First-principles data

Crystal & Case & Functional & Remark & Kinetic energy of the H2O along the normal (at 128.91 fs) [eV] & Kinetic energy of the H2O along the normal (at 155.91 fs) [eV] \\
\hline
reconstructed amorphous SiO$_{2}$ with OH, plus 1.4 HCl per nm² & recoil ejection of H2O from the surface, non-covalently held H$_{2}$O, kicked as one body along the outward normal with 1.096 eV, O depth 2.30 Å from the topmost atom, 1.45 nm² cell, 0 K, one trajectory & r2SCAN molecular dynamics & may be off, as the trajectory didn't conserve energy well; a learned potential made the glass & 0.37 & 0.32 \\